First-principles data

At the r²SCAN ΔSCF on r²SCAN+rVV10 geometries level, a C atom (in a molecule with no bond to the surface; bonded to 2 H, N and C; one of 4 alike) of intact adsorbed Hf(NEtMe)4 on SiO₂(101) (α-cristobalite, single SiOH: 4.9 nm⁻²) (0.61 nm⁻² coverage) (remark: its lab check passed, but had no case like this; at best metastable, as a reacted form is lower) shows a C 1s core ionization energy (relative to the vacuum level of the surface with no adsorbate, calibrated using one experimental peak) of 290.91 eV.